Calculated properties

Q: What does GGA-PBEsol give for MoVF6 in R-3?
A: The volume is 13.3 Å³ per atom.

Task: estimate the GGA-PBEsol result for Ta4CP in C2/m.
Answer: bulk modulus 222 GPa